MgLa2SiO6 [R-3]
functional: SevenNet-0 (machine-learned potential)
formation energy from the elements: -3.2 eV/atom

NbPt3 [I4/mmm], -1.2% biaxial strain in the (001) plane
functional: LDA
remark: doubtful: the average over energy may be far from the value at the Fermi level itself, and can even change the other way
electronic density of states near the Fermi level (within about 0.2 eV): 0.533 states/eV per atom

Cs2CuBrCl6 [I4/mmm]
functional: HSE06
remark: doubtful: two programs disagree under PBEsol
hole conductivity effective mass (directional harmonic mean): 0.975 m₀

ZrHf2S [Cmcm]
functional: HSE06
bulk modulus K: 130 GPa